{"formula": "Mg2CdSeS2", "sg": "Cmc21", "case": "Cu on the Mg site", "xc": "the study of a defect (r²SCAN+rVV10, against HSE06's band edges)", "defect formation energy at mid-gap under the most favorable growth conditions [eV]": 0.58}
{"formula": "Bi2Se3", "sg": "C2/m", "case": "interstitial N", "xc": "the study of a defect (r²SCAN+rVV10, against HSE06's band edges)", "defect formation energy at mid-gap under the most favorable growth conditions [eV]": 3.58, "formation energy of the interstitial with the Fermi level at midgap, referenced to the pure element [eV]": 2.55}
{"formula": "beryllium telluride (BeTe)", "sg": "F-43m", "case": "Sb on the Te site", "xc": "the study of a defect (r²SCAN, against HSE06's band edges, with one trapped carrier's self-interaction removed)", "defect formation energy at mid-gap under the most favorable growth conditions [eV]": 0.43}
{"formula": "indium gallium antimonide (InGa4Sb5)", "sg": "R3m", "case": "Zn on the In site", "xc": "the study of a defect (r²SCAN+rVV10, against HSE06's band edges)", "defect formation energy at mid-gap under the most favorable growth conditions [eV]": -0.23}
{"formula": "GeSi7O16", "sg": "P3121", "case": "interstitial Al atom", "xc": "the study of a defect (r²SCAN, against HSE06's band edges)", "defect formation energy at mid-gap under the most favorable growth conditions [eV]": 2.44, "formation energy of the interstitial with the Fermi level at midgap, referenced to the pure element [eV]": -1.79}
{"formula": "magnesium mercury telluride (MgHgTe2)", "sg": "R3m", "case": "P on the Te site", "xc": "the study of a defect (r²SCAN+rVV10, against HSE06's band edges)", "defect formation energy at mid-gap under the most favorable growth conditions [eV]": 0.83, "ΔHf of the defect at EF = E_VBM + Eg/2 on its energetically preferred site, in its most favorable growth limit [eV]": 0.83}
{"formula": "zincblende MgS", "case": "N on the S site", "xc": "the study of a defect (r²SCAN, against HSE06's band edges)", "defect formation energy at mid-gap under the most favorable growth conditions [eV]": 1.62}
{"formula": "alpha-BiNbO4", "case": "interstitial Na atom", "xc": "the study of a defect (r²SCAN, against HSE06's band edges)", "defect formation energy at mid-gap under the most favorable growth conditions [eV]": 1.38, "formation energy of the interstitial with the Fermi level at midgap, referenced to the pure element [eV]": -0.74}
{"formula": "Ge2SeS", "sg": "Pmc21", "case": "Ge on S's site", "xc": "the study of a defect (r²SCAN+rVV10, against HSE06's band edges)", "defect formation energy at mid-gap under the most favorable growth conditions [eV]": 1.58}
{"formula": "4H-SiC", "sg": "P63mc", "case": "Cr on Si's site", "xc": "the study of a defect (r²SCAN, against HSE06's band edges)", "defect formation energy at mid-gap under the most favorable growth conditions [eV]": 1.84}
{"formula": "Zn2Ti3O8", "sg": "P63mc", "case": "interstitial Co", "xc": "the study of a defect (r²SCAN, against HSE06's band edges)", "defect formation energy at mid-gap under the most favorable growth conditions [eV]": -0.87, "formation energy of the interstitial with the Fermi level at midgap, referenced to the pure element [eV]": -0.87}
{"formula": "moganite (SiO2)", "case": "interstitial Na atom", "xc": "the study of a defect (r²SCAN, against HSE06's band edges, with one trapped carrier's self-interaction removed)", "defect formation energy at mid-gap under the most favorable growth conditions [eV]": -0.06, "formation energy of the interstitial with the Fermi level at midgap, referenced to the pure element [eV]": -1.01}
{"formula": "Si", "case": "substitutional Cr dopant", "xc": "the study of a defect (r²SCAN, against HSE06's band edges)", "defect formation energy at mid-gap under the most favorable growth conditions [eV]": 3.16}
{"formula": "zinc indium sulfide (Zn5In2S8)", "sg": "I-4m2", "case": "In on the Zn site", "xc": "the study of a defect (r²SCAN, against HSE06's band edges, with one trapped carrier's self-interaction removed)", "defect formation energy at mid-gap under the most favorable growth conditions [eV]": -0.21}
{"formula": "CdZnSi2P4", "sg": "I-4", "case": "In on Si's site", "xc": "the study of a defect (r²SCAN, against HSE06's band edges)", "defect formation energy at mid-gap under the most favorable growth conditions [eV]": 0.49, "ΔHf of the defect at EF = E_VBM + Eg/2 on its energetically preferred site, in its most favorable growth limit [eV]": 0.49}
{"formula": "X2-Sc2SiO5", "case": "interstitial S atom", "xc": "the study of a defect (r²SCAN, against HSE06's band edges)", "defect formation energy at mid-gap under the most favorable growth conditions [eV]": 2.53, "formation energy of the interstitial with the Fermi level at midgap, referenced to the pure element [eV]": 2.53}
{"formula": "Zr3N4", "sg": "Pnma", "case": "As on Zr's site", "xc": "the study of a defect (r²SCAN, against HSE06's band edges)", "defect formation energy at mid-gap under the most favorable growth conditions [eV]": 2.91}
{"formula": "tetragonal ZrO2", "case": "interstitial Co atom", "xc": "the study of a defect (r²SCAN, against HSE06's band edges)", "defect formation energy at mid-gap under the most favorable growth conditions [eV]": 2.14, "formation energy of the interstitial with the Fermi level at midgap, referenced to the pure element [eV]": 2.14}
{"formula": "Ag2GeO3", "sg": "P212121", "case": "interstitial F atom", "xc": "the study of a defect (r²SCAN, against HSE06's band edges, with one trapped carrier's self-interaction removed)", "defect formation energy at mid-gap under the most favorable growth conditions [eV]": 1.28, "formation energy of the interstitial with the Fermi level at midgap, referenced to the pure element [eV]": -1.14}
{"formula": "GeSiS4", "sg": "I-4", "case": "Ni on the Si site", "xc": "the study of a defect (r²SCAN, against HSE06's band edges)", "defect formation energy at mid-gap under the most favorable growth conditions [eV]": 1.69}
{"formula": "strontium gallium oxide (Sr2Ga2O5)", "sg": "Pbca", "case": "interstitial Zn atom", "xc": "the study of a defect (r²SCAN, against HSE06's band edges)", "defect formation energy at mid-gap under the most favorable growth conditions [eV]": 0.75, "formation energy of the interstitial with the Fermi level at midgap, referenced to the pure element [eV]": 0.73}
{"formula": "Sc3Ga5O12", "sg": "Ia-3d", "case": "Hg on Ga's site", "xc": "the study of a defect (r²SCAN, against HSE06's band edges, with one trapped carrier's self-interaction removed)", "defect formation energy at mid-gap under the most favorable growth conditions [eV]": 2.51, "ΔHf of the defect at EF = E_VBM + Eg/2 on its energetically preferred site, in its most favorable growth limit [eV]": 2.26}
{"formula": "cadmium beryllium selenide (CdBe2Se3)", "sg": "Fdd2", "case": "C on the Se site", "xc": "the study of a defect (r²SCAN, against HSE06's band edges)", "defect formation energy at mid-gap under the most favorable growth conditions [eV]": 3.08, "ΔHf of the defect at EF = E_VBM + Eg/2 on its energetically preferred site, in its most favorable growth limit [eV]": 3.08}
{"formula": "indium aluminum oxide (In3AlO6)", "sg": "R-3", "case": "interstitial P atom", "xc": "the study of a defect (r²SCAN, against HSE06's band edges)", "defect formation energy at mid-gap under the most favorable growth conditions [eV]": 1.85, "formation energy of the interstitial with the Fermi level at midgap, referenced to the pure element [eV]": 0.45}
{"formula": "Mg2TeSe", "sg": "R3m", "case": "Cu on Mg's site", "xc": "the study of a defect (r²SCAN+rVV10, against HSE06's band edges)", "defect formation energy at mid-gap under the most favorable growth conditions [eV]": 0.61}
{"formula": "Zn4Te3Se", "sg": "P-43m", "case": "interstitial Cl atom", "xc": "the study of a defect (r²SCAN+rVV10, against HSE06's band edges)", "defect formation energy at mid-gap under the most favorable growth conditions [eV]": 2.39, "formation energy of the interstitial with the Fermi level at midgap, referenced to the pure element [eV]": 0.78}
{"formula": "Al4GeO8", "sg": "C2/m", "case": "interstitial Na atom", "xc": "the study of a defect (r²SCAN, against HSE06's band edges, with one trapped carrier's self-interaction removed)", "defect formation energy at mid-gap under the most favorable growth conditions [eV]": 0.24, "formation energy of the interstitial with the Fermi level at midgap, referenced to the pure element [eV]": -1.61}
{"formula": "rutile (TiO2)", "case": "interstitial Si atom", "xc": "the study of a defect (r²SCAN, against HSE06's band edges, with one trapped carrier's self-interaction removed)", "defect formation energy at mid-gap under the most favorable growth conditions [eV]": -3.76}
{"formula": "epsilon-Bi2O3", "sg": "Pccn", "case": "interstitial Mg", "xc": "the study of a defect (r²SCAN, against HSE06's band edges)", "defect formation energy at mid-gap under the most favorable growth conditions [eV]": 1.41, "formation energy of the interstitial with the Fermi level at midgap, referenced to the pure element [eV]": -2.40}
{"formula": "sodium lithium hafnium sulfide (Na3LiHf2S6)", "sg": "C2/m", "case": "vanadium on the Hf site", "xc": "the study of a defect (r²SCAN, against HSE06's band edges)", "defect formation energy at mid-gap under the most favorable growth conditions [eV]": 0.45}
{"formula": "beta-AgVO3", "sg": "Cm", "case": "Rh on the vanadium site", "xc": "the study of a defect (r²SCAN, against HSE06's band edges)", "defect formation energy at mid-gap under the most favorable growth conditions [eV]": 1.78}
{"formula": "wolframite-type ScTaO4", "sg": "P2/c", "case": "vanadium on the Sc site", "xc": "the study of a defect (r²SCAN, against HSE06's band edges)", "defect formation energy at mid-gap under the most favorable growth conditions [eV]": 0.21, "ΔHf of the defect at EF = E_VBM + Eg/2 on its energetically preferred site, in its most favorable growth limit [eV]": 0.21}